| Compound | System | Theory | Remark | Estimated final outward KE of escaped HfF₂O following a recoil of 27.91 eV [eV] |
|---|---|---|---|---|
| fluorinated (1̄11) surface of monoclinic HfO₂ with 18.3 fluorine atoms per square nanometer | recoil ejection of HfF from the surface, kick along the outward normal to the group HfF as a whole with ligands that it shared with its neighbours, which has 4 Hf-O, 3 Hf-F and 1 F-Hf bonds to the surface and whose Hf lies 2.72 Å below the highest atom, 1.31 nm² cell at 0 K | r²SCAN molecular dynamics | not checked against measurements | 7.15 |